Calculated properties

1. cubic Pd (palladium) (No. 225), coherent twin boundary on (111), biaxially compressed by 2% in the plane: PBEsol on r2SCAN geometries (remark: not checked against measurements) planar fault energy 66.5 mJ/m²
2. cubic ZnS (zinc sulfide) (No. 216), coherent twin boundary on (111), rotational twin, n-type, carrier concentration 2×10^20 cm^-3: PBEsol on r2SCAN geometries (remark: not checked against measurements) planar fault energy 6.9 mJ/m²
3. cubic AlAs (aluminum arsenide) (No. 216), coherent twin boundary on (111), rotation twin, 3% tensile strain normal to the plane, including the work done against that constant stress: LDA on r2SCAN geometries (remark: not checked against measurements) planar fault energy 4.4 mJ/m²
4. hexagonal SiC (silicon carbide) (No. 186), I3 (T2) stacking fault on (0001): r2SCAN meta-GGA (remark: not checked against measurements) planar fault energy -58.8 mJ/m², unrelaxed fault energy -56.5 mJ/m²
5. cubic BeSe (beryllium selenide) (No. 216), intrinsic stacking fault on (111): PBEsol on r2SCAN geometries planar fault energy 26.6 mJ/m²
6. hexagonal ZnO (zinc oxide) (No. 186), I1 stacking fault on (0001), 3% compressive strain normal to the plane, including the work done against the constant normal stress: LDA on r2SCAN geometries (remark: not checked against measurements) planar fault energy 32.0 mJ/m²
7. intrinsic-type stacking fault lying on (111) in substitutionally disordered ZB-Cd$_{0.75}$Mg$_{0.25}$Te, in the absence of segregation: r2SCAN meta-GGA (remark: this method missed its lab check) fault energy γ 6.2 mJ/m²
8. cubic ZnSe (zinc selenide) (No. 216), intrinsic stacking fault on (111), free-electron density of 2×10²⁰ /cm³: LDA on r2SCAN geometries (remark: not checked against measurements) planar fault energy 25.2 mJ/m²
9. AlN (P63mc), extrinsic stacking fault on (0001): r2SCAN meta-GGA (remark: not checked against measurements) planar fault energy 318 mJ/m², unrelaxed fault energy 339 mJ/m²
10. Cu3Pd (Pm-3m), coherent twin boundary on (111): PBEsol on r2SCAN geometries (remark: not checked against measurements) planar fault energy -8.7 mJ/m²
11. cubic Ge (germanium) (No. 227), coherent twin boundary on (111), 3% compressive strain normal to the plane, including the work done against the constant normal stress: LDA on r2SCAN geometries (remark: not checked against measurements) planar fault energy 41.2 mJ/m²
12. InAs (F-43m), extrinsic stacking fault on (111): LDA on r2SCAN geometries (remark: not checked against measurements) planar fault energy 34.3 mJ/m²
13. Ru (P63/mmc), coherent twin boundary on (10-12): PBEsol on r2SCAN geometries (remark: not checked against measurements) planar fault energy 1028 mJ/m²
14. hexagonal InN (indium nitride) (No. 186), inversion domain boundary of the type IDB* on (10-10), ε$_∥$ = +2% (biaxial, in-plane, tension positive): r2SCAN meta-GGA (remark: not checked against measurements) planar fault energy 155 mJ/m²
15. cubic CdTe (cadmium telluride) (No. 216), coherent twin boundary on (111), rotational twin, in-plane biaxial tension, ε = +2%: LDA on r2SCAN geometries (remark: not checked against measurements) planar fault energy 9.0 mJ/m²